Computed values

| Crystal | Case | Functional | Remark | ΔΔE_TS (covered − clean, each vs. gas phase) [eV] |
|---|---|---|---|---|
| splitting of N2H4* into 2 NH2* on the ruthenium (0001) facet bearing an acetylacetonate (acac) adlayer of 1.9 ligands per nm² | 1.59 nm² cell, acac: acetylacetonate | rev-vdW-DF2 | this method missed its lab check on clean surfaces' barriers; the clean surface's cell may differ in width | -0.22 |
| loss of one Br atom from adsorbed MoOBr3 to the Mo(110) surface, leaving MoOBr2* and Br*, at a carbon precoverage of 8.9 atoms per nm² | simulation cell of 1.12 nm² in the surface plane | r2SCAN+rVV10//rev-vdW-DF2 | the same calculation in rev-vdW-DF2 missed its lab check on clean surfaces' barriers; the layer has a lower arrangement that the search missed; the surface itself rearranges; may include a further rebuilding of the surface; the clean surface was searched harder than the layer | 0.25 |